Calculated properties

| crystal | symmetry | case | method | remark | result |
|---|---|---|---|---|---|
| Pd3CuZn | Cmcm | (001) surface, 8.1 Å film | PBEsol | - | γ_surf 1.8 J/m2 |
| rubidium gallium iodide (Rb₄GaI₅) | I4, #79 | (110) face, thickness t = 15.9 Å | HSE06 | - | calculated bandgap energy 4.0 eV |
| hafnium titanium antimonide (Hf₃Ti₂Sb₃) | P6₃/mcm, #193 | neutral Sb antisite on the Ti site, 32-site supercell | HSE06 | - | density of states within about 0.4 eV of the Fermi energy 0.594 states/eV per atom |
| YZn₂Ga₂ intermetallic | I4/mmm, #139 | - | vdW-DF3-opt2 | - | density of states within about 0.2 eV of the Fermi energy 0.245 states/eV per atom |
| lithium copper tantalum telluride (Li₂CuTaTe₄) | P-42m, #111 | - | PET-OMat-S (machine-learned potential) | - | E_f -0.5 eV/atom |
| ordered BaSi₀.₅Ge₀.₅N₂ | I-4, #82 | - | HSE06 | - | absorption edge at α = 10 μm⁻¹ 4.230 eV; reflectivity at 589 nm 15.51 %; n(589 nm) 2.300; extinction coefficient k at 589 nm 0.000; n(193 nm) 2.684; extinction coefficient k at 193 nm 1.055 |
| tantalum niobium oxide (TaNbO₅) | C2, #5 | N at the O position (site 2 of 6), 10% N-doped | SCAN0 | doubtful | calculated max. energy gap near E_F 2.707 eV |
| hafnium manganese arsenide (HfMn₄As₂) | P4₂/mnm, #136 | (100) face, thickness t = 10.4 Å | r²SCAN | doubtful: it includes the strain energy of another functional's geometry | γ_surf 0.8 J/m2 |